Calculated properties

* ZnMgSeTe (Cc): BEEF-vdW hole eff. mass (directional harmonic avg.) 0.371 m_e, enthalpy of mixing ΔH_mix from the I-42d end members Zn2SeTe and Mg2SeTe 9.970 meV per atom